Calculated properties

According to ωB97M-V//ωB97X-D3(BJ), gaseous Co(allyl) (name: (allyl)cobalt) (remark: a ground state's spin is unsure) has a Co 4s character of the excess-electron orbital in the relaxed anion of 68 %, a C 2p character of the excess-electron orbital in the relaxed anion of 5 %, an excess-electron orbital weight outside the occupied free-atom shells (relaxed anion) of 23 % and a r_rms (added-electron orbital, anion at its optimized geometry) of 2.4 Å.